First-principles data

CrB-type SrSi (space group Cmcm) | DFT-r2SCAN | bandwidth of hyperbolic dispersion: 0.00 eV | metric chroma (C*): 7 | CIELAB L*: 69 | a* (redness/greenness): -6 | CIELAB b*: 3 | minimum ħω_p over polarizations: 1.54 eV
trigonal HfBr₂ (space group No. 164) | rev-vdW-DF2 | net magnetic moment μ: 0.00 μB/atom
Li3CdZn2Sb3 (space group Imm2) | DFT-HSE06 | calculated smallest direct gap: 1.31 eV
tetragonal K₄OBr₂ (space group No. 139) | optB86b-vdW | E_f: -1.56 eV atom⁻¹
triclinic PbGeBr₂Cl₂ (space group No. 1) | r2SCAN, of the electrons alone, at long wavelengths | optical birefringence: 0.179 | optical index n: 2.112
cubic K₂Au (space group No. 227) | DFT-PBE | net magnetic moment μ: 0.00 μB/atom
hexagonal Mn₂BiSb (space group No. 187) | a learned potential, harmonic, on a structure that the potential relaxed and DFT didn't | wavenumber of the lowest-lying q = 0 optical phonon computed with an ML potential (negative for an unstable mode): 92 cm⁻¹ | highest Γ-point phonon frequency without LO-TO splitting (machine-learning potential): 218 cm⁻¹ | lowest phonon frequency at cell-doubling wavevectors from a machine-learning potential (negative if imaginary): 43 cm⁻¹ | largest imaginary phonon frequency from a machine-learning potential (given as negative, 0 if none): 0 cm⁻¹ | MLIP maximum phonon frequency: 218 cm⁻¹ | average phonon frequency from a machine-learning interatomic potential: 122 cm⁻¹
orthorhombic BeHI (space group No. 33) | r2SCAN+rVV10 | net magnetic moment μ: 0.00 μB/atom
rhombohedral Sr₂Mg(BO₃)₂ (space group No. 166) | DFT-r2SCAN | E_f: -3.04 eV atom⁻¹
monoclinic Ca₅MgP₄ (space group No. 11) | r2SCAN+rVV10 | static εr: 16.0
tetragonal ordered MgIn₀.₅Ga₀.₅ (space group No. 123) | r2SCAN, for the best-conducting or the mean polarisation | energy ħω_pl of the lowest plasma resonance (highest-conductivity or mean polarisation): 12.31 eV
rhombohedral AgZnAlO₃ (space group No. 160) | DFT-r2SCAN | volume per atom: 11.3 Å³/atom
cubic LiMgAuIn (space group No. 216) | DFT-r2SCAN | E_f: -0.51 eV atom⁻¹
trigonal RbLa₂PaO₆ (space group No. 164) | DFT-r2SCAN | volume per atom: 16.6 Å³/atom
orthorhombic TlNi₂S₃ (space group No. 63) | r2SCAN+rVV10 | calculated E_gap: 0.00 eV
hexagonal ZrIBr (space group No. 187) | r2SCAN+rVV10 | volume per atom: 28.0 Å³/atom
tetragonal TlGaS₂ (space group No. 119) | DFT-HSE06 | calculated smallest direct gap: 2.41 eV | volumetric mass density: 5.97 g/cc; vs measured: TlGaS2 (C2/c): density 5.72 g/cm³ (single crystal, 293 K); TlGaS2 (monoclinic, C2/c): smallest direct gap 2.62 eV (single crystal, low temperature, exciton peak plus estimated exciton binding energy, exciton absorption)
tetragonal Ru₃Rh₃Ge₈ (space group No. 82) | DFT-r2SCAN | square root of the Fermi-surface average of v_F²: 2.18 10⁵ m/s
hexagonal LiCaAl₂Si₂ (space group No. 194) | linear response in PBEsol | electron-phonon coupling constant λ: 0.37
Rb2MnBr4 (space group I4/mmm) | DFT-PBEsol | frontier d-electron bandwidth W: 2.26 eV | magnitude of the largest tight-binding hopping matrix element of the frontier d bands: 0.321 eV | frontier d-level spread: 0.67 eV
tetragonal BaHgTe₂ (space group No. 141) | r2SCAN+rVV10 | volumetric mass density: 6.63 g/cc | energy relative to competing phases: 151 meV/atom | cohesive energy: 2.99 eV atom⁻¹
cubic YCr₂Ga (space group No. 225) | DFT-HSE06 | calculated E_gap: 0.95 eV
monoclinic Tl₂SrHfS₄ (space group No. 15) | r2SCAN+rVV10 | CBM effective mass: 1.10 m_0
Mg2SeS (space group P-4m2) | r2SCAN, of the electrons alone, at long wavelengths | optical index n: 2.002 | optical birefringence: 0.001